Computed values

According to PET-OMAD-S (machine-learned potential), TaW2CN2 [P-6m2, #187] (remark: without LO-TO splitting) has a highest phonon wavenumber at q = 0 (without LO–TO splitting) of 685 1/cm. At the PET-OMat-S (machine-learned potential) level, Y2SSe2 [P-6m2, #187] (remark: without LO-TO splitting) shows a highest phonon wavenumber at q = 0 (without LO–TO splitting) of 363 1/cm. At the SevenNet-0 (machine-learned potential) level, Ge3Si5 [Amm2, #38] (-1% biaxial strain in the (100) plane) (remark: without LO-TO splitting) shows a highest phonon wavenumber at q = 0 (without LO–TO splitting) of 386 1/cm. According to DFT-LDA, δ-WN [P-6m2, #187] (+3.6% uniaxial strain along [1-100], other dimensions held) (remark: without LO-TO splitting) has a highest phonon wavenumber at q = 0 (without LO–TO splitting) of 468 1/cm.